We ran DFT-r2SCAN on the Sc-Pd-Sn compound Sc2Pd2Sn in P4/mbm, tetragonal and found that its density of electronic states g(E) within roughly 0.4 eV on either side of the Fermi level is 0.481 states/eV per atom. We ran DFT-PBEsol on a neutral Ti vacancy defect (14-fold site) in Ti-Co compound Ti3Co in Cmcm, orthorhombic (24-atom cell) and found that its density of electronic states g(E) within roughly 0.4 eV on either side of the Fermi level is 1.320 states/eV per atom. We ran OFR2 on niobium telluride (Nb5Te4) in I4/m, tetragonal and found that its density of electronic states g(E) within roughly 0.4 eV on either side of the Fermi level is 0.644 states/eV per atom. We ran rVV10 on Bi substituting for Sb (6-fold site) in KV3Sb5 in P6/mmm (1 in 15) and found that its density of electronic states g(E) within roughly 0.4 eV on either side of the Fermi level is 0.635 states/eV per atom. When a Cd substitutional on Ga (site 1 of 2) in GaAl2N2As in P1, triclinic (1 in 8) is calculated with DFT (LDA), the density of electronic states g(E) within roughly 0.4 eV on either side of the Fermi level is 0.066 states/eV per atom. We ran DFT-HSE06 on the Ir-Rh-Ti-Al compound Ir6Rh6Ti3Al in Fmm2, orthorhombic and found that its density of electronic states g(E) within roughly 0.4 eV on either side of the Fermi level is 0.561 states/eV per atom and its alloy formation enthalpy from the Pmmm parent compounds Ir3Rh3Al2 and Ir3Rh3Ti2 is -8.984 meV per atom. When a neutral S interstitial in zirconium molybdenum sulfide (ZrMoS4) in P-3m1, trigonal (48-atom cell) is calculated with HSEsol (remark: doubtful: the cells may differ in a second way, such as a distortion that only some of them made, so their differences needn't come from the stated change), the density of electronic states g(E) within roughly 0.4 eV on either side of the Fermi level is 0.198 states/eV per atom. When hafnium tantalum vanadium carbide (HfTa2V3C6) in P4mm, tetragonal is calculated with SG4, the density of electronic states g(E) within roughly 0.4 eV on either side of the Fermi level is 0.492 states/eV per atom. We ran optB88-vdW on a Sc substitutional on Nb (6-fold site) in niobium boride (Nb3B2) in P4/mbm, tetragonal (1 in 18) and found that its density of electronic states g(E) within roughly 0.4 eV on either side of the Fermi level is 0.382 states/eV per atom. We ran r2SCAN+rVV10 on MnRuCoGa in F-43m and found that its density of electronic states g(E) within roughly 0.4 eV on either side of the Fermi level is 0.802 states/eV per atom, its near-EF spin polarization is 59.86 % and its largest single-site spin moment (m_max) is 3.001 μ_B. When a neutral Pd antisite on the Te site in tantalum palladium telluride (TaPd6Te) in P4/mmm, tetragonal (32-atom cell) is calculated with DFT-HSE06, the density of electronic states g(E) within roughly 0.4 eV on either side of the Fermi level is 0.333 states/eV per atom. When a neutral Sc vacancy defect (12-fold site) in scandium oxide (Sc4O) in Pm-3m, cubic (35-atom cell) is calculated with DFT-PBEsol, the density of electronic states g(E) within roughly 0.4 eV on either side of the Fermi level is 1.310 states/eV per atom.